Calculated properties

At the r2SCAN+rVV10 level, W_5 on TiN(111) with the next N plane completely substituted by F (lowest-lying isomer found, unreacted with the support) (remark: this method missed its lab check; a larger cell may hold a lower, longer shape; rests on an intact structure that is metastable against reacting with the surface; an idealized termination) shows an E_b/n relative to isolated adatoms (positive = attractive) of 3.98 eV, an E_detach (one atom to an isolated adatom) of 6.01 eV, a formation energy per atom relative to the bulk metal of 4.14 eV, a binding energy per atom relative to free atoms (positive = bound) of 4.21 eV and a binding energy relative to separate adsorbed clusters of 3 and 2 atoms (positive if bound) of 7.47 eV.
According to r2SCAN+rVV10, co-substituted antipolar Pbca-HfO2 with Ta at a cation fraction of 6.25% and N at an anion fraction of 3.12% (relaxed lattice parameters and positions (zero stress), one Hf30Ta2O62N2 SQS, no configurational averaging) has an effective number of nearest neighbors of O of 3.4 and an average bond length l_av of O of 2.129 Å.
According to LAK + Boltzmann transport with a constant relaxation time, CdI2-type rhodium ditelluride (r2SCAN-relaxed structure) (remark: the same calculation in r2SCAN missed its lab check on Hall coefficients for a constant mean free path; without dispersion, so weakly bound layers or chains may lie too far apart) has an ordinary R_H at 295 K (H ∥ a, low-field limit, negative if electron-like) of 0.120 ×10⁻¹⁰ m³/C, an ordinary Hall resistivity per unit field ρ_H/B at 295 K for weak B along c (negative for electron-like conduction) of 1.93 ×10⁻¹⁰ m³/C and a direction-averaged initial slope dρ_H/dB of the ordinary Hall resistivity at 295 K (negative if electron-like) of 0.722 ×10⁻¹⁰ m³/C.
At the r2SCAN+rVV10 level, FE KNbO3 (tetragonal, P4mm, (001) orientation) contacted on both sides by TiC(001) electrodes shorted together (17 cation planes thick, ending in NbO2, rock-salt TiC strained to fit the film, abrupt single-domain model) (remark: this method missed its lab check; the electrode is strained by up to 8.1%; sensitive to the k-mesh; carriers spilled into the film in r2SCAN+rVV10, so barriers and fields reflect a pinned band edge, not the interface; includes any change in the interface's bonding) shows a change in electron Schottky barrier height on polarization reversal (P away from minus toward the electrode) of 0.32 eV, a change in electron Schottky barrier height on polarization reversal, scaled to a thick film (P away from minus toward the electrode) of 0.41 eV and a λ_eff of 0.048 Å.
According to rev-vdW-DF2, the band of the bend of OH bonded to Si (the 3rd highest in wavenumber of 3 such; one mode per cell) at the reacting site after the step O-H* + Hf(NEtMe)4 → O-Hf(NEtMe)3* + HNEtMe on amorphous SiO2 with 4.1 OH per nm² (1.5 nm² cell) (remark: not checked against measurements; one small patch, and a learned potential made the glass; the product may have lower forms) has a surface-normal component of the infrared intensity per cell of 10 km/mol.
At the B2GP-PLYP-D3(BJ)//ωB97X-D3(BJ) level, the gas-phase ion-pair formation e⁻ + GaCl2(OSiH3) → GaCl(OSiH3)⁺ + Cl⁻ + e⁻ (remark: not checked against measurements) shows a 0 K thermochemical threshold energy of 8.42 eV.
At the r2SCAN-D4//ωB97X-D3(BJ) level, the gas-phase dissociative electron attachment e⁻ + TeCl(NMe2) → TeCl + NMe2⁻ (remark: not checked against measurements) shows a 0 K thermochemical threshold energy of 1.39 eV.
According to PBEsol ΔSCF on r2SCAN+rVV10 geometries, a C atom (in CH3S; bonded to 3 H and S) of reacted MeSH (split into CH3S (on Mo) and H (on Mo)) on pristine molybdenum (110) substrate (areal coverage of 0.89 per square nanometer) (remark: its lab check passed, but had no case like this; other products may be lower) has a C 1s binding energy (referenced to the Fermi level, calibrated to one measured line) of 284.89 eV.
According to rev-vdW-DF2//r2SCAN+rVV10, the reaction O-[C3H9Si]* + HfCl4 → O-HfCl3* + [C3H9Si]Cl at a full inhibitor layer of (dimethylamino)trimethylsilane (bound by SiMe3(NMe2) + H* → SiC3H9* + C2H7N; 3.9 per nm²) on amorphous Ta2O5 film surface with an areal OH density of 4.7/nm² (1.27 nm² of surface per supercell) (remark: not checked against measurements; a higher saddle may lie on the way; one patch of a glass that a learned potential made; the slab has a lower form) has an energy of the transition state with respect to the separated reactants of 2.08 eV and an activation barrier from the adsorbed state of 2.48 eV.
According to harmonic transition-state theory on r2SCAN+rVV10//rev-vdW-DF2, the reaction CH3C(CH2)NC(CH3)N* → CH3C(CH)NC(CH3)N* + H* on Al/Ni-terminated NiAl(110) (remark: the same calculation in rev-vdW-DF2 missed its lab check on barriers) has a 200 °C forward rate constant, log10(k/s⁻¹) of 7.5, a 300 °C forward rate constant, log10(k/s⁻¹) of 8.2, a 400 °C forward rate constant, log10(k/s⁻¹) of 8.8 and a log10(k_rev/s⁻¹) at 300 °C, per site at unit coverages of 6.2.
At the harmonic transition-state theory on r2SCAN+rVV10//rev-vdW-DF2 level, the reaction Rh(acac)(cod)* → Rh(cod)* + acac* on Rh(111) precovered with 10.2 H per nm² (1.57 nm² cell, acac: acetylacetonate, cod: 1,5-cyclooctadiene) (remark: the same calculation in rev-vdW-DF2 missed its lab check on clean surfaces' barriers; DFT didn't follow the whole path; the slab's lower magnetic state isn't used; may be too fast, as any rise to the separated fragments isn't counted) shows a 200 °C forward rate constant, log10(k/s⁻¹) of 9.0, a 300 °C forward rate constant, log10(k/s⁻¹) of 9.8 and a 400 °C forward rate constant, log10(k/s⁻¹) of 10.3.
At the harmonic transition-state theory on RPBE//rev-vdW-DF2 level, the reaction Ru(PF3)* → Ru* + PF3* on Ru(0001) precovered with 9.8 O per nm² (1.02 nm² cell) (remark: the barrier may be too high, as the path starts above the reactants' lowest state; the saddle has no imaginary mode on a rigid slab) shows a 200 °C forward rate constant, log10(k/s⁻¹) of -3.7, a 300 °C forward rate constant, log10(k/s⁻¹) of -0.9 and a 400 °C forward rate constant, log10(k/s⁻¹) of 1.0.